rhenium germanide (ReGe2) [No. 139] by r²SCAN -> density of states within about 0.2 eV of the Fermi level 0.498 states/eV per atom, mean Fermi velocity 6.011 10⁵ m/s, shear modulus (Hill average) 96.04 GPa, Young's modulus (Hill average) 245.9 GPa, energy relative to the C2/m structure 251.9 meV/atom, Poisson's ratio (Hill average) 0.280
W2MoGe3Si3 [No. 8], under uniaxial strain of +1.5% in the [001] direction by LAK -> density of states within about 0.2 eV of the Fermi level 0.082 states/eV per atom
ordered NaMg0.5Cd0.5 [No. 194], under uniaxial strain of +1.5% in the [1-100] direction by GGA-PBE -> density of states within about 0.2 eV of the Fermi level 0.500 states/eV per atom, energy relative to the unstrained cell 0.990 meV/atom, uniaxial stress, positive in tension 0.347 GPa
TiWCN [R3m] by GGA-PBEsol -> density of states within about 0.2 eV of the Fermi level 0.332 states/eV per atom, mean Fermi velocity 6.294 10⁵ m/s